First-principles data

Calculations on a free-standing (110) film of 6 cation layers cut from tetragonal (P42/nmc) Hf0.5Zr0.5O2 (indexed on a 3.6 × 3.6 × 5.2 Å cell, Hf and Zr in alternate planes, at -3% biaxial strain, bare) with r²SCAN+rVV10 (remark: not checked against measurements; it may have no barrier to the lower form; only metastable) yield an average metal–oxygen bond distance for surface O bonded to 2 cations of 2.01 Å, an average Bader charge of surface O_2c of -1.26 e, an average metal–oxygen bond distance for surface O bonded to 4 cations of 2.21 Å and an average Bader charge of surface O_4c of -1.33 e.
With r²SCAN+rVV10, we obtain for a vacuum-separated HfO2 (110) slab containing 5 cation planes and constructed from the tetragonal structure (space group P42/nmc) (symmetry-restricted bare slab, Miller indices for a 3.6 × 3.6 × 5.2 Å cell) (remark: not checked against measurements; keeps its phase only while its symmetry is held) an average metal–oxygen bond distance for surface O bonded to 2 cations of 2.04 Å, an average Bader charge of surface O_2c of -1.27 e, an average metal–oxygen bond distance for surface O bonded to 4 cations of 2.24 Å and an average Bader charge of surface O_4c of -1.34 e.
Calculations on a vacuum-separated ZrO2 (110) slab containing 6 cation planes and constructed from the tetragonal structure (space group P42/nmc) (ε_∥ = -3% (biaxial), both faces clean, (hkl) in the 3.6 × 3.6 × 5.2 Å setting) with r²SCAN+rVV10 (remark: not checked against measurements; it may have no barrier to the lower form; only metastable) yield an average metal–oxygen bond distance for surface O bonded to 2 cations of 2.02 Å, an average Bader charge of surface O_2c of -1.26 e, an average metal–oxygen bond distance for surface O bonded to 4 cations of 2.22 Å and an average Bader charge of surface O_4c of -1.33 e.